Computed values

compound  symmetry  system  theory  remark  result
Y5Co2Cu  Fmmm  neutral B interstitial, 32-atom cell, from the pure elements  PET-OMat-S (machine-learned potential)  -  energy of formation 0.2 eV
FeSi  Pm-3m  -  r²SCAN  -  volume 10 Å³/atom
Ca2Pt4Si3Zn  P-4m2, #115  Va(Pt)^0 center (site 1 of 3), 40-atom cell, from the pure elements  WC  doubtful: it includes the strain energy of another functional's geometry  energy of formation 1.9 eV
(11-20) Al3As5BGa surface  R3m, #160  3.9 Å film  PBEsol  -  ionization potential 5.4 eV